DFT results

1. In5GaAsP2Sb3 (Pm), +5.4% [010]/[001] shear strain: MACE-MPA-0+D3(BJ) (machine-learned potential) strain energy 4.842 meV per atom, shear component of the stress tensor 0.971 GPa
2. In2Al2N3P (Pmm2), under uniaxial strain of -1.5% in the [100] direction: PET-OMAD-S (machine-learned potential) strain energy 1.626 meV per atom, σ_uniaxial (tensile > 0) -2.474 GPa
3. wurtzite aluminum nitride, under uniaxial strain of -3% in the [11-20] direction: SevenNet-l3i5 (machine-learned potential) strain energy 9.584 meV per atom, σ_uniaxial (tensile > 0) -9.830 GPa
4. ordered AlAs0.5Sb0.5 (R3m), under biaxial strain of +2.4% in the (10-10) plane: DFT-LDA strain energy 10.97 meV per atom, average in-plane stress (tensile positive) 2.892 GPa
5. PbIn2O4 (Ama2), +0.75% [001]/[010] shear strain: PET-MAD-S 1.6 (machine-learned potential) strain energy 0.021 meV per atom, shear component of the stress tensor 0.070 GPa
6. In6Se7 (P21/m), under biaxial strain of +0.8% in the (001) plane: DFT (PBEsol) strain energy 0.722 meV per atom, average in-plane stress (tensile positive) 0.583 GPa
7. WMoSeTe3 (P3m1), +2.4% equibiaxial strain in (0001), other strain components zero: rev-vdW-DF2 (remark: doubtful) strain energy 13.30 meV per atom
8. ReO3-type tungsten(VI) oxide, +1.5% equibiaxial strain in (001), other strain components zero: BLYP strain energy 11.87 meV per atom, average in-plane stress (tensile positive) 8.414 GPa
9. ordered V5Sn1.5Si1.5 (P-62m), under biaxial strain of -2.4% in the (10-10) plane: PET-OMAD-S (machine-learned potential) strain energy 14.55 meV per atom, average in-plane stress (tensile positive) -6.759 GPa
10. ordered CdSe0.5Te0.5 (R3m), under biaxial strain of +1.5% in the (0001) plane: DFT (PBE) strain energy 2.776 meV per atom, average in-plane stress (tensile positive) 1.015 GPa
11. SrCaTi2O6 (I-42m), +1.5% [100]/[001] shear strain: DFT (PBEsol) strain energy -0.388 meV per atom, shear component of the stress tensor 1.292 GPa
12. NaAgClBr (R3m), under biaxial strain of +3% in the (0001) plane: MACE-MPA-0 (machine-learned potential) strain energy 4.944 meV per atom, average in-plane stress (tensile positive) 1.038 GPa